Calculated properties

When the reaction [C4H9O3P]H* + Mo(NtBu)2(NMe2)2 → [C4H9O3P]Mo(NtBu)2(NMe2)* + HNMe2 (Mo(NtBu)2(NMe2)2 = bis(tert-butylimido)bis(dimethylamido)molybdenum) at a full inhibitor layer of butylphosphonic acid (bound by BuPO3H2 + OH* → PC4H10O3* + H2O; 3.4 per nm²) on a-SiO₂ slab with 4.1 surface OH per nm² (A = 1.45 nm², P = 10 Pa) is calculated with transition-state theory on rev-vdW-DF2//r2SCAN+rVV10 (remark: not checked against measurements; from a constrained structure, not a true saddle; one patch of a glass that a learned potential made; the slab has a lower form; with estimated vibrations), the log10 of the site-normalized net reaction rate in s⁻¹ at 150 °C, with competing channels neglected is -0.7, the log10 of the site-normalized net reaction rate in s⁻¹ at 250 °C, with competing channels neglected is -2.0 and the log10 of the site-normalized net reaction rate in s⁻¹ at 350 °C, with competing channels neglected is -2.9.